DFT results

Crystal; Symmetry; System; Functional; Ionization potential [eV]
Mg2NiO3; P-3m1; (11-20) surface, 7.5 Å film; r2SCAN+rVV10; 4.1